Computed values

* OH-terminated α-cristobalite SiO₂(101) bearing 4.9 single Si–OH groups per square nanometer, Sb atom (in BrHOSb; bonded to O and Br, and to O of the surface) of the adsorbed product of the step O-SbBr2* + H2O → O-SbBr(OH)* + HBr (earlier: SbBr3 binds at O-H and loses Br as HBr), 0.61 nm⁻² coverage: PBEsol ΔSCF on r²SCAN+rVV10 geometries (remark: not checked against measurements; the product may have lower forms; less sure, as electrons probably drifted into a level that the hole pulls down) shift in Sb 3d5/2 core ionisation energy relative to antimony attached to 3 Br in SbBr₃ gas -0.20 eV